Simulation summary

- Al4AsSb3 (Amm2): r2SCAN mean electron effective mass 0.15 m_e
- Hf1 Nb1 Sn1 Ti1 (P4mm, No. 99): MACE-MPA-0 (machine-learned potential) bulk modulus 124 GPa
- Cd2 S2 Se3 Zn3 (R3m, No. 160): r²SCAN+D4 hole mass (harmonic mean over directions) 0.410 m_e
- Cu2 Mg3 Sc3 (P$\bar{6}$2m, No. 189): PBEsol bulk modulus 64 GPa
- Ga2 Hf1 W5 (P$\bar{4}$m2, No. 115): HSE06 bulk modulus 242 GPa
- Br5 Ni1 Tl2 (I4mm, No. 107): LDA largest spin moment on one atom 0.597 μB
- Au1 Ga1 S2 (I$\bar{4}$2d, No. 122): rSCAN formation energy -0.5 eV/atom
- Pr1 Pt2 Sc1 Zn1 (F222, No. 22): PBEsol lattice constant a 5.659 Å, lattice constant b 5.662 Å, lattice constant c 12.33 Å, density 10.79 g/cm³, mean distance to the nearest neighbour 2.751 Å, mean distance from Pr to its 8 nearest neighbours 3.129 Å
- Ag2 Ni1 Sn1 (P4/mmm, No. 123): r2SCAN formation energy 0.1 eV/atom
- Ge1 O6 Si1 Sn1 (P312, No. 149), ε$_{biax}$ = -4.5% in the (0001) plane, all other strains zero: rigid-ion Morse (force field) energy relative to the unstrained cell 90.86 meV/atom, mean in-plane stress, positive in tension -36.29 GPa
- Au2 In1 Ni1 (P4/mmm, No. 123): HSEsol calculated band gap 0.0 eV
- Al1 Ga1 S1 Se1 Te1 (P1, No. 1): PBEsol (remark: doubtful) mean electron effective mass 0.40 m_e
- Cd1 Hg1 S2 (Pmn2$_{1}$, No. 31): Stillinger-Weber (force field) volume 25 Å³/atom
- Mg2 Se1 Te1 (I$\bar{4}$2d, No. 122), +1.2% (001) biaxial strain: r2SCAN energy relative to the unstrained cell 1.088 meV/atom, mean in-plane stress, positive in tension 0.480 GPa
- Cs1 Se4 Tl1 Y2 (P$\bar{6}$m2, No. 187), under uniaxial strain of -1% in the [0001] direction: optB88-vdW energy relative to the unstrained cell 0.606 meV/atom, uniaxial stress, positive in tension -0.607 GPa
- Cu4TiSe4 (I-42m): PBEsol (remark: without LO-TO splitting) highest zone-center phonon frequency 333 cm-1
- Sr3Ca3GeO8 (C2/m): M06-2X calculated band gap 6.1 eV
- Cd1 S4 Zn3 (Amm2, No. 38), -0.8% (001) biaxial strain: r2SCAN lattice constant a 3.853 Å, lattice constant b 7.741 Å, lattice constant c 11.17 Å, density 4.354 g/cm³, mean distance to the nearest neighbour 2.354 Å, shortest distance from Cd to its first shell of neighbours 2.484 Å
- antifluorite Mg$_{2}$C, ε$_{biax}$ = +2.25% in the (110) plane, all other strains zero: B3LYP calculated band gap 2.0 eV
- Mo1 Rh1 Ta6 (Cmmm, No. 65): r2SCAN density of states within about 0.2 eV of the Fermi level 0.673 states/eV per atom
- In3GaAlP5 (Cm): BLYP formation energy -0.4 eV/atom
- Al8 Pd1 Pt3 (Pm$\bar{3}$m, No. 221): PET-OMAD-S (machine-learned potential) transverse speed of sound in a polycrystal 2.495 km/s, elastic Debye temperature 324.1 K
- Al2 Ga2 N1 P3 (C2, No. 5): r2SCAN calculated band gap 1.4 eV
- Ba1 O6 Sr1 Zn4 (C2/m, No. 12): r2SCAN density 6.279 g/cm³, mean distance to the nearest neighbour 2.110 Å, lattice constant a 5.497 Å, lattice constant b 10.46 Å, lattice constant c 5.495 Å, β of the conventional cell 102.7 °
- Ga2 La1 Sc1 (P4/mmm, No. 123): PBEsol lowest optical phonon at the zone centre (negative if imaginary) 88.92 cm⁻¹
- Cr1 Nb2 Ru1 (Fm$\bar{3}$m, No. 225): LDA (remark: doubtful) mean Fermi velocity 3.464 10⁵ m/s
- Ag1 Nb1 Ti1 W1 (Pmmm, No. 47): PBEsol volume 16 Å³/atom
- SrAgO2 (P4/mmm): r2SCAN phonon-limited resistivity at 300 K 15 μΩ cm
- Cs3 H1 O4 S1 (P$\bar{4}$3m, No. 215): vdW-DF2 hole mass (harmonic mean over directions) 0.615 m_e, shear modulus (Hill average) 13.42 GPa, Young's modulus (Hill average) 34.85 GPa, elastic constant C11 45.97 GPa, elastic constant C12 20.16 GPa
- Mg4 S1 Se1 Te2 (Cm, No. 8): PBEsol mean electron effective mass 0.20 m_e
- MnCuZn6 (P4/mmm), -1% biaxial strain in the (001) plane: PBEsol (remark: doubtful: it relaxed to a cell whose proportions differ from the given one's by over 8%) lowest optical phonon at the zone centre (negative if imaginary) 111.3 cm⁻¹
- F6 In1 Na1 Tl2 (I4/m, No. 87): PBEsol density 6.755 g/cm³, mean distance to the nearest neighbour 2.257 Å, lattice constant a 6.093 Å, lattice constant c 8.747 Å, mean distance from the Tl site to its 12 nearest neighbours 3.070 Å